Calculated properties

RaTe4Th in No. 4 by r2SCAN+rVV10 => formation energy -1.44 eV/atom